Computed values

Task: estimate the CHGNet 0.3.0 (machine-learned potential) result for NbV3Ni8 [Immm] (+1% biaxial strain in the (001) plane).
Answer: lowest optical phonon frequency at Γ (imaginary shown as negative) -95.94 cm⁻¹

Q: What does r²SCAN give for Sb2SO6 [C2/c] (-0.75% biaxial strain in the (010) plane)?
A: The lowest optical phonon frequency at Γ (imaginary shown as negative) is 46.68 cm⁻¹, the mean high-frequency relative permittivity is 3.922 and the static refractive index n(0) averaged over directions is 1.980.